Calculated properties

Task: estimate the DFT-PBE result for orthorhombic B2Os (No. 59).
Answer: bulk modulus 312 GPa
In the lab, it shows a bulk modulus of 365 GPa.

Q: What does DFT-r2SCAN give for Cl4Mg5S3 (No. 12) (non-spin-polarized)?
A: The volume is 20.5 Å³ per atom.

Q: What does DFT-PBE give for hexagonal BH4Li (No. 186)?
A: The calculated VBM–CBM gap is 6.79 eV.

Q: What does DFT-r2SCAN give for Cl3H4NNi (No. 173)?
A: The volume is 13.9 Å³ per atom.

Q: What does DFT-r2SCAN give for Mn2FeIr (P4/mmm)?
A: The formation energy per atom is -0.25 eV per atom.

Q: What does DFT-HSE06 give for FFeO (No. 31)?
A: The max. atomic moment is 3.90 Bohr magnetons, the magnetic polarization J is 0.00 T and the energy advantage of parallel spin alignment over the best alternative arrangement is -218 meV per magnetic atom.
In the lab, FFeO (P42/mnm) shows an ordered moment of 4.8 μB (for Fe, 4.2 K).

Q: What does DFT-PBE give for Zr3Co5Al3 (P3m1)?
A: The density ρ is 6.62 g/cc, the atomization energy per atom is 5.43 eV per atom and the density of states at the Fermi level is 0.07 per eV per atom.

Task: estimate the rev-vdW-DF2 result for I2Pt2S (No. 141).
Answer: net spin moment 0.00 μB/atom

Task: estimate the DFT-r2SCAN result for C6Cs4O14 (No. 1).
Answer: volume 19.6 Å³ per atom

Q: What does DFT-r2SCAN give for vanadium beryllium silicide (V2Be3Si) (No. 166)?
A: The formation energy per atom is -0.46 eV per atom.

Q: What does DFT-HSE06 give for barium oxide (BaO2) (No. 194)?
A: The calculated VBM–CBM gap is 4.41 eV.

Task: estimate the DFT-r2SCAN result for anticotunnite Mg2Si.
Answer: density ρ 2.17 g/cc, energy relative to the most stable decomposition products 89 meV atom⁻¹, atomization energy per atom 2.81 eV per atom and density of states at the Fermi level 0.12 per eV per atom
Experiment gives Mg2Si (Fm-3m) a density of 1.99 g/cm³ (300 K).

Task: estimate the r2SCAN with independent particles and HSE06's gap, at long wavelengths result for calcium aluminum fluoride (CaAlF5) (No. 62) (gap: HSE06, wavelength: 589, thickness: 500).
Answer: zero-frequency IPA refractive index n(0) 1.38 and zero-frequency birefringence at the independent-particle level 0.004

Task: estimate the DFT-r2SCAN result for the W-Ni-Ir-Ga compound W2NiIr4Ga (No. 139).
Answer: max. atomic moment 0.64 Bohr magnetons, magnetic polarization J 0.00 T, magnitude of the spin polarization at the Fermi level 0.0 % and energy advantage of parallel spin alignment over the best alternative arrangement -2 meV per magnetic atom

Task: estimate the DFT-r2SCAN result for BBe2F2NaO3 (No. 5).
Answer: formation energy per atom -2.97 eV per atom

Q: What does r2SCAN+U give for Ac2CoMnO6 (C2/m)?
A: The volume is 12.3 Å³ per atom.